DFT results

crystal	symmetry	case	theory	result
Ga<sub>4</sub>PtIrSr<sub>2</sub>	No. 38	+1.5% biaxial strain parallel to (001), zero out-of-plane strain	DFT (r2SCAN)	near-Fermi-level density of states (DOS, window half-width ≈ 0.2 eV) 0.406 states/eV per atom; strain energy 5.162 meV per atom; avg. in-plane stress (+ = tension) 2.750 GPa
ordered Ta<sub>0.2</sub>Nb<sub>0.8</sub>	No. 12	-	DFT-PBEsol	near-Fermi-level density of states (DOS, window half-width ≈ 0.2 eV) 1.477 states/eV per atom